Simulation summary

crystal	case	functional	remark	result
the transition state of the gas-phase ligand exchange CoCp2 + Al(CH3)3 → Co(CH3)Cp + Al(CH3)2Cp	doublet path, step 1 of 2	ωB97X-D3(BJ)	spin-contaminated	Co-C distance (bond that the reaction breaks) 2.11 Å; Co-C Mayer bond order (bond that the reaction breaks) 1.43; Al-C distance (bond that the reaction breaks) 1.99 Å; Al-C Mayer bond order (bond that the reaction breaks) 0.97; Co-C distance (bond that the reaction forms) 2.80 Å; Co-C Mayer bond order (bond that the reaction forms) 0.13
an O vacancy with 2 N in place of 2 O beside it near the interface of amorphous Al2O3 on amorphous InGaZnO4	5.1 Å into the amorphous Al2O3 from interface 1	r2SCAN meta-GGA	one site in one model; a metastable level in HSE06; the defect moves or rebonds away from this site; includes a wider rearrangement of the stack; an unsure charge correction; the same calculation in HSE06 missed its lab check	transition level above valence band of amorphous InGaZnO4 (+5/+4) 1.51 eV
a-Ta2O5 (4.7 OH/nm²)	C atom (in C4H13N2OTi; bonded to 3 H and N; C-N 1.44 Å; one of 2 alike) of the adsorbed product of the step O-Ti(NMe2)3* + H2O → O-Ti(NMe2)2(OH)* + HNMe2 (earlier: Ti(NMe2)4 binds at O-H and loses NMe2 as HNMe2), adsorbed at a surface density of 0.79 × 10¹⁴ per cm²	r2SCAN+rVV10	one small patch, and a learned potential made the glass; the surface is metastable, as it has a lower form; the product may have lower forms	shortest bond length C-H 1.09 Å; longest bond length C-H 1.10 Å; height above the adsorbate-free surface's top heavy atom 1.4 Å
solute Zn at the Σ9 (111)/(-1-15) asymmetric grain boundary ([1-10] tilt axis) in fcc copper	1.00 nm² per solute atom	DFT (PBEsol)	only its sign in r2SCAN was checked against measurements	Rice-Wang change in the work of separation per solute atom (negative if embrittling) (solute at its most stable site on either fracture surface) -0.18 eV
non-crystalline Ga-Zn oxide of metal composition Ga:Zn = 1:5	Zn atom (bonded to 4 O; to 5 O without the defect; 2.70 Å from the defect) at an O vacancy holding two H (charge 0; as two H on metals; the missing O was bonded to 1 Ga and 3 Zn; nearest metals Ga at 1.8 Å, Zn at 2.0 Å, Zn at 2.7 Å, Zn at 2.8 Å and Zn at 3.1 Å)	HSE06 on r2SCAN geometries	such values missed their lab check; a learned potential made the glass	quadrupole coupling C_Q of ⁶⁷Zn 28.8 MHz
CH3 on Se's site in free-standing monolayer 2H-MoSe2	-	HSE06 hybrid DFT	-	highest stable charge 1 e; lowest stable charge -1 e
the aqueous cleavage of the Ge-Si bond of Ge(OH)F2-SiH3 (a cluster model of SiGe) by OH⁻	3 further explicit waters, etchant at 1 mol/L, associative path	ωB97M-V/SMD//B3LYP-D4	this method missed its lab check; ωB97M-V's barriers for Ge and SiGe are far above those from measured etch rates	Gibbs energy barrier at 25 °C (largest rise from the reactants or any minimum reached first) 151.4 kJ/mol; log10 of the Eyring rate per bond in s⁻¹ (25 °C, 1 mol/L of etchant) -13.7; log10 of the second-order Eyring rate constant per bond in L mol⁻¹ s⁻¹ (25 °C, dilute limit) -4.1
hexagonal GaN	interstitial fluorine adjacent to germanium substituting for gallium, charge +1, spin 1/2, about C1 symmetry, nucleus: N with 4 Ga at 1.94 to 1.97 Å, 2.74 Å from the atom with the most spin	PBEsol on HSE06 geometries	this charge is never the stable one	isotropic ¹⁴N hyperfine coupling a 12.9 MHz; axial ¹⁴N hyperfine coupling b (A∥ = a + 2b) 5.10 MHz; quadrupole coupling eQVzz/h of ¹⁴N 0.13 MHz; net spin on the atom (in its Voronoi cell) 0.098 electrons
polar orthorhombic (Pca21) HfO2 with Er on 6.25% of the cation sites and compensating vacancies on 1.56% of the O sites	(111) film with εxx = εyy = -2% in the film plane, one Hf30Er2O63 SQS supercell, homogeneous reversal via space group Pbcm, O atoms traversing the cation planes	DFT (PBEsol)	the same calculation in r2SCAN+rVV10 missed its lab check; real films switch at far lower fields	intrinsic coercive field from the path's steepest slope (forward) 17.7 MV/cm; intrinsic coercive field from the path's steepest slope (backward) 16.9 MV/cm
gaseous MoCl5(thf)	name: pentachloro(tetrahydrofuran)molybdenum	binary-encounter-Bethe (BEB) theory on Hartree-Fock orbitals with an ωB97M-V threshold	not checked against measurements; its ionization threshold is unsure	total electron-impact ionization cross section at 10 eV 0.0829 Å²; total electron-impact ionization cross section at 12 eV 0.343 Å²; total electron-impact ionization cross section at 15 eV 2.91 Å²; total electron-impact ionization cross section at 20 eV 9.56 Å²; total electron-impact ionization cross section at 30 eV 19.2 Å²; total electron-impact ionization cross section at 50 eV 27.6 Å²
amorphous form of Ga2O3	O atom (bonded to 3 Ga at 1.86 to 1.93 Å) (the 3rd highest in coupling of 3 such), defect-free, melt-quenched sample 5	LAK on r2SCAN geometries	such values missed their lab check; a learned potential made the glass	quadrupole coupling C_Q of ¹⁷O 4.42 MHz
CC(O)CC(O)O(ads) → OC(O)CCO(ads) + C(ads) on Ir(100)	-	harmonic transition-state theory on r2SCAN+rVV10//rev-vdW-DF2	the same calculation in rev-vdW-DF2 missed its lab check on barriers	log10 of the forward rate constant in s⁻¹ (200 °C) 3.6; log10 of the forward rate constant in s⁻¹ (300 °C) 5.4; log10 of the forward rate constant in s⁻¹ (400 °C) 6.6; log10 of the backward rate constant in s⁻¹ (300 °C, per site at unit coverages) 1.1
F/NH-terminated β-Si3N4(0001) (6.0 F/nm², 6.0 NH/nm²)	etch step (*N)SiF3 + H(g) → *N• + SiHF3(g) (H• breaking the last Si-N back bond, from the Si side; once the site has reacted with 2 HF), simulation box with 1.50 nm² in-plane area	HSE06-D3(BJ)//r2SCAN+rVV10 with a ωB97M-V cluster correction	not checked against measurements	adsorption energy before reaction (negative if bound) 0.02 eV; reaction energy (from the separated reactants to the separated products) 0.96 eV; reaction energy (from the separated reactants to the adsorbed products, before desorption) 0.55 eV; desorption energy of the gaseous product 0.41 eV
non-crystalline In–Ga–Zn oxide with [In]:[Ga]:[Zn] = 1:1:2	O atom (of a hydroxyl; neighbours Zn at 2.03 Å (which has 4 O), Zn at 2.11 Å (5 O), In at 2.18 Å (6 O); H at 0.983 Å; 0.98 Å from the defect) at interstitial H (charge +1; as a hydroxyl; nearest metals In at 2.5 Å, Zn at 2.5 Å, Zn at 2.5 Å, Ga at 2.9 Å and In at 3.2 Å), convolved with a 1 eV broadening function, energies calibrated on the observed peak of ZnO	r2SCAN with a full core hole	such values missed their lab check; a learned potential made the glass	onset of the O K-edge absorption (where the cross-section reaches 0.25 Mb) 533.85 eV; centroid of the O K-edge absorption (over 528 to 548 eV) 539.20 eV; peak energy of the O K-edge absorption (1st of 2 peaks) 536.1 eV; peak energy of the O K-edge absorption (2nd of 2 peaks) 540.3 eV
tetragonal rutile SnO2	gallium substituting for tin adjacent to fluorine substituting for oxygen, charge-state-specific ground-state geometry	HSE06 hybrid DFT	the supercell may bias an open shell's anisotropy; not checked against measurements	transition level above the valence band top at a hydrostatic volume change of -1.5% (+1/0) 0.355 eV; transition level above the valence band top at a hydrostatic volume change of +1.5% (+1/0) 0.407 eV; transition level above the valence band top at -2% biaxial strain in the (001) plane (+1/0) 0.360 eV; transition level above the valence band top at +2% biaxial strain in the (001) plane (+1/0) 0.408 eV; transition level above the valence band top at -1% strain under uniaxial stress along [100] (+1/0) 0.382 eV; transition level above the valence band top at +1% strain under uniaxial stress along [100] (+1/0) 0.386 eV
product complex of the gas-phase protolysis Ti(N(CH3)2)2Cl2 + N2H4 → Ti(N(CH3)2)(NH2NH)Cl2 + HN(CH3)2	S = 0	ωB97M-V//ωB97X-D3(BJ)	not checked against measurements	enthalpy at 298 K relative to the separated reactants -79.8 kJ/mol